First-principles data

We ran r²SCAN on the Au_Zn defect in rhombohedral Ga1 In1 O4 Zn1 in R3m, no. 160 and found that its r_min(Au–O), charge state q = -1 is 1.98 Å and its Δr(Au) from the lattice site, q = -1 is 0.82 Å.
When the reaction O-H* + Ru(EtCp)2 → O-Ru(EtCp)* + EtCpH (Ru(EtCp)2 = bis(ethylcyclopentadienyl)ruthenium) at a full inhibitor layer of methanesulfonic acid (bound by MeSO3H + OH* → CH3SO3* + H2O; 0.7 per nm²) on methylated amorphous SiO2 (a model of SiOCH), with 2.8 Si-CH3 and 1.4 OH per nm² (1.45 nm² cell) is calculated with rev-vdW-DF2//r2SCAN+rVV10 (remark: not checked against measurements; one patch of a glass that a learned potential made; the slab may have a lower form), the ΔETS (vs. separated reactants) is 1.80 eV, the activation energy Ea referenced to the adsorbed state is 2.39 eV, the ETS(inhibited) − ETS(uninhibited), each at its best site is 0.59 eV, the reaction energy to the adsorbed products, relative to the separated reactants is 1.00 eV and the ΔEr for non-interacting reactants going to non-interacting products is 2.37 eV.